Formula	Symmetry	Theory	Result
hexagonal ScHf<sub>3</sub>N<sub>4</sub>	P6<sub>3</sub>/mmc, No. 194	DFT (r2SCAN)	net magnetic moment 0.00 μB per atom
cubic LiTaIrIn	F-43m, No. 216	DFT (r2SCAN)	density 13.04 g/cm³; cohesive energy 5.26 eV/atom